Simulation summary

protolytic elimination of HCl from ScHCl₂ + H₂ to form ScH₂Cl in the gas phase by collision-limit rate theory on PBE0-D3(BJ)//ωB97X-D3(BJ) (remark: the same calculation in ωB97M-V missed its lab check on rates; no saddle was found, and the real rate may be far lower) -> log10 of an upper bound on the rate constant in cm³ molecule⁻¹ s⁻¹ (100 °C, high-pressure limit) -38.4, log10 of an upper bound on the rate constant in cm³ molecule⁻¹ s⁻¹ (200 °C, high-pressure limit) -31.9, log10 of an upper bound on the rate constant in cm³ molecule⁻¹ s⁻¹ (300 °C, high-pressure limit) -27.8, log10 of an upper bound on the rate constant in cm³ molecule⁻¹ s⁻¹ (400 °C, high-pressure limit) -24.8
gas-phase ligand exchange Co(tmeda)Cl2 + Al(CH3)3 → Co(tmeda)(CH3)Cl + Al(CH3)2Cl, tmeda: tetramethylethylenediamine by collision-limit rate theory on ωB97M-V//ωB97X-D3(BJ) (remark: not checked against measurements; no saddle was found, and the real rate may be far lower) -> log10 of an upper bound on the rate constant in cm³ molecule⁻¹ s⁻¹ (100 °C, high-pressure limit) -13.0, log10 of an upper bound on the rate constant in cm³ molecule⁻¹ s⁻¹ (200 °C, high-pressure limit) -12.0, log10 of an upper bound on the rate constant in cm³ molecule⁻¹ s⁻¹ (300 °C, high-pressure limit) -11.3, log10 of an upper bound on the rate constant in cm³ molecule⁻¹ s⁻¹ (400 °C, high-pressure limit) -10.9
gas-phase ligand-exchange reaction HfHF₃ + BH₃ → HfH₂F₂ + BH₂F by collision-limit rate theory on CCSD(T)//ωB97X-D3(BJ) (remark: not checked against measurements; no saddle was found, and the real rate may be far lower; the pair may be trapped as a complex) -> log10 of an upper bound on the rate constant in cm³ molecule⁻¹ s⁻¹ (100 °C, high-pressure limit) -20.5, log10 of an upper bound on the rate constant in cm³ molecule⁻¹ s⁻¹ (200 °C, high-pressure limit) -18.0, log10 of an upper bound on the rate constant in cm³ molecule⁻¹ s⁻¹ (300 °C, high-pressure limit) -16.3, log10 of an upper bound on the rate constant in cm³ molecule⁻¹ s⁻¹ (400 °C, high-pressure limit) -15.1
gas-phase reaction of RhCl(PF₃)₂ with (CH₃)₃CNH₂ to form Rh((CH₃)₃CNH)(PF₃)₂ by proton transfer and HCl elimination by collision-limit rate theory on PW6B95-D3(BJ)//ωB97X-D3(BJ) (remark: the same calculation in ωB97M-V missed its lab check on rates; no saddle was found, and the real rate may be far lower; the pair may be trapped as a complex) -> log10 of an upper bound on the rate constant in cm³ molecule⁻¹ s⁻¹ (100 °C, high-pressure limit) -20.8, log10 of an upper bound on the rate constant in cm³ molecule⁻¹ s⁻¹ (200 °C, high-pressure limit) -18.8, log10 of an upper bound on the rate constant in cm³ molecule⁻¹ s⁻¹ (300 °C, high-pressure limit) -17.5, log10 of an upper bound on the rate constant in cm³ molecule⁻¹ s⁻¹ (400 °C, high-pressure limit) -16.5
gas-phase protolysis Sc(acac)3 + CH3OH → Sc(CH3O)(acac)2 + Hacac, Hacac: acetylacetone (enol), acac: acetylacetonate by collision-limit rate theory on r2SCAN-D4//ωB97X-D3(BJ) (remark: the same calculation in ωB97M-V missed its lab check on rates; no saddle was found, and the real rate may be far lower) -> log10 of an upper bound on the rate constant in cm³ molecule⁻¹ s⁻¹ (100 °C, high-pressure limit) -17.4, log10 of an upper bound on the rate constant in cm³ molecule⁻¹ s⁻¹ (200 °C, high-pressure limit) -15.4, log10 of an upper bound on the rate constant in cm³ molecule⁻¹ s⁻¹ (300 °C, high-pressure limit) -14.1, log10 of an upper bound on the rate constant in cm³ molecule⁻¹ s⁻¹ (400 °C, high-pressure limit) -13.2
the gas-phase insertion Ta(CH3)3Cl2 + SiCl2 → Ta(SiCl3)(CH3)3Cl by collision-limit rate theory on ωB97M-V//ωB97X-D3(BJ) (remark: this method missed its lab check on rates; no saddle was found, and the real rate may be far lower; may be far slower at low pressure) -> log10 of an upper bound on the rate constant in cm³ molecule⁻¹ s⁻¹ (100 °C, high-pressure limit) -9.6, log10 of an upper bound on the rate constant in cm³ molecule⁻¹ s⁻¹ (200 °C, high-pressure limit) -9.5, log10 of an upper bound on the rate constant in cm³ molecule⁻¹ s⁻¹ (300 °C, high-pressure limit) -9.5, log10 of an upper bound on the rate constant in cm³ molecule⁻¹ s⁻¹ (400 °C, high-pressure limit) -9.7
gas-phase oxidative addition Ru(CH3)Cp(CO) + HBr → RuH(CH3)CpBr(CO) by collision theory for hard spheres 5 Å across (remark: not checked against measurements; no saddle was found, and the real rate may be far lower; may be far slower at low pressure) -> log10 of an upper bound on the rate constant in cm³ molecule⁻¹ s⁻¹ (100 °C, high-pressure limit) -9.5, log10 of an upper bound on the rate constant in cm³ molecule⁻¹ s⁻¹ (200 °C, high-pressure limit) -9.5, log10 of an upper bound on the rate constant in cm³ molecule⁻¹ s⁻¹ (300 °C, high-pressure limit) -9.4, log10 of an upper bound on the rate constant in cm³ molecule⁻¹ s⁻¹ (400 °C, high-pressure limit) -9.4
gas-phase abstraction process Al(CH₃CH(CH₃)O)(CH₃)₂ + Br → Al(CH₃CH(CH₂)O)(CH₃)₂ + HBr by collision-limit rate theory on r2SCAN-D4//ωB97X-D3(BJ) (remark: no saddle was found, and the real rate may be far lower; the pair may be trapped as a complex) -> log10 of an upper bound on the rate constant in cm³ molecule⁻¹ s⁻¹ (100 °C, high-pressure limit) -14.3, log10 of an upper bound on the rate constant in cm³ molecule⁻¹ s⁻¹ (200 °C, high-pressure limit) -12.9, log10 of an upper bound on the rate constant in cm³ molecule⁻¹ s⁻¹ (300 °C, high-pressure limit) -12.0, log10 of an upper bound on the rate constant in cm³ molecule⁻¹ s⁻¹ (400 °C, high-pressure limit) -11.3
gas-phase ligand-exchange reaction CuI + TiCl₄ → CuCl + TiCl₃I by collision-limit rate theory on CCSD(T)//ωB97X-D3(BJ) (remark: not checked against measurements; no saddle was found, and the real rate may be far lower; one step's saddle wasn't found in DFT) -> log10 of an upper bound on the rate constant in cm³ molecule⁻¹ s⁻¹ (100 °C, high-pressure limit) -15.6, log10 of an upper bound on the rate constant in cm³ molecule⁻¹ s⁻¹ (200 °C, high-pressure limit) -14.2, log10 of an upper bound on the rate constant in cm³ molecule⁻¹ s⁻¹ (300 °C, high-pressure limit) -13.3, log10 of an upper bound on the rate constant in cm³ molecule⁻¹ s⁻¹ (400 °C, high-pressure limit) -12.6
gas-phase ligand-exchange reaction WBr₅ + AlI₃ → WBr₄I + AlBrI₂ by collision-limit rate theory on PBE0-D3(BJ)//ωB97X-D3(BJ) (remark: not checked against measurements; no saddle was found, and the real rate may be far lower; strong spin-orbit coupling is left out) -> log10 of an upper bound on the rate constant in cm³ molecule⁻¹ s⁻¹ (100 °C, high-pressure limit) -9.9, log10 of an upper bound on the rate constant in cm³ molecule⁻¹ s⁻¹ (200 °C, high-pressure limit) -9.8, log10 of an upper bound on the rate constant in cm³ molecule⁻¹ s⁻¹ (300 °C, high-pressure limit) -9.8, log10 of an upper bound on the rate constant in cm³ molecule⁻¹ s⁻¹ (400 °C, high-pressure limit) -9.7
gas-phase ligand-exchange reaction WH(O)₂Cl + BH₃ → WH₂(O)₂ + BH₂Cl by collision-limit rate theory on PW6B95-D3(BJ)//ωB97X-D3(BJ) (remark: not checked against measurements; no saddle was found, and the real rate may be far lower; the pair may be trapped as a complex) -> log10 of an upper bound on the rate constant in cm³ molecule⁻¹ s⁻¹ (100 °C, high-pressure limit) -16.5, log10 of an upper bound on the rate constant in cm³ molecule⁻¹ s⁻¹ (200 °C, high-pressure limit) -14.9, log10 of an upper bound on the rate constant in cm³ molecule⁻¹ s⁻¹ (300 °C, high-pressure limit) -13.9, log10 of an upper bound on the rate constant in cm³ molecule⁻¹ s⁻¹ (400 °C, high-pressure limit) -13.1
protolytic elimination of HF from Al(NH₂)₂F + NH₃ to form Al(NH₂)₃ in the gas phase by collision-limit rate theory on PW6B95-D3(BJ)//ωB97X-D3(BJ) (remark: the same calculation in ωB97M-V missed its lab check on rates; no saddle was found, and the real rate may be far lower) -> log10 of an upper bound on the rate constant in cm³ molecule⁻¹ s⁻¹ (100 °C, high-pressure limit) -24.2, log10 of an upper bound on the rate constant in cm³ molecule⁻¹ s⁻¹ (200 °C, high-pressure limit) -21.1, log10 of an upper bound on the rate constant in cm³ molecule⁻¹ s⁻¹ (300 °C, high-pressure limit) -19.0, log10 of an upper bound on the rate constant in cm³ molecule⁻¹ s⁻¹ (400 °C, high-pressure limit) -17.5